Simulation summary

crystal  space group  case  method  remark  result
CaNiGeH  P4/nmm  -  MS2  -  mean density of states in a window of roughly ±0.2 eV centred on E_F 0.353 states/eV per atom
NbSe2  P63/mmc  -  LDA  -  mean density of states in a window of roughly ±0.2 eV centred on E_F 0.857 states/eV per atom
(100) FeB-type titanium monosilicide surface  -  6.5 Å film  vdW-DF-cx  doubtful  mean density of states in a window of roughly ±0.2 eV centred on E_F 0.582 states/eV per atom
tantalum disilicide (TaSi₂)  -  thin (001)-oriented layer, about 8 Å thick  rVV10  -  mean density of states in a window of roughly ±0.2 eV centred on E_F 0.439 states/eV per atom
(110) rock-salt zirconium monocarbide surface  Fm3̄m  6.6 Å film  PW91  -  mean density of states in a window of roughly ±0.2 eV centred on E_F 0.232 states/eV per atom
MgHg₂  I4/mmm  -  PBEsol  -  mean density of states in a window of roughly ±0.2 eV centred on E_F 0.283 states/eV per atom; mean Fermi velocity ⟨v_F⟩ 10.28 10⁵ m/s
SrHfRu₄Si₄  C2/m  -  PBEsol  -  mean density of states in a window of roughly ±0.2 eV centred on E_F 0.494 states/eV per atom; Hill shear modulus 74.64 GPa; E_VRH 194.6 GPa
(100) TiGeSi surface  C2/c  6.4 Å film  r2SCAN  -  mean density of states in a window of roughly ±0.2 eV centred on E_F 0.582 states/eV per atom